Calculated properties

Q: What does RPA@PBEsol//r²SCAN+rVV10 give for adsorbed ZrCl₄ on alpha-quartz SiO₂(0001), 9.7 geminal SiOH/nm² (molecular adsorbate, areal density 0.70 nm⁻²) (remark: not checked against measurements)?
A: The ΔE_ads (negative means binding) is -0.95 eV.

Task: estimate the RPBE-D3//r²SCAN+rVV10 result for SiMeCl3 adsorbed on Si0.5Ge0.5(100)-(2×1), with one H on each dimer atom (molecular adsorbate, areal density 0.82 nm⁻²) (remark: not checked against measurements; one random arrangement of the alloy).
Answer: ΔE_ads (negative means binding) -0.32 eV

Q: What does vdW-DF2 give for atomic Cl adsorbed on bare cubic TaN(100), distorted (coverage 0.65 per nm²) (remark: the same calculation in r2SCAN+rVV10 missed its lab check; the thin slab distorts; the surface is metastable, as it has a lower form)?
A: The ΔE_ads (negative means binding) is -4.06 eV and the adsorption energy referenced to half a gas-phase Cl₂ molecule is -2.92 eV.

Q: What does rev-vdW-DF2//r²SCAN+rVV10 give for CO₂ on AlN(0001), top Al atoms three-quarters NH₂-terminated and one-quarter NH₃-terminated (molecular adsorbate, areal density 1.00 nm⁻²) (remark: not checked against measurements; the slab has an unscreened polarization field; at best metastable, as a reacted form is lower in r2SCAN+rVV10)?
A: The ΔE_ads (negative means binding) is -0.19 eV.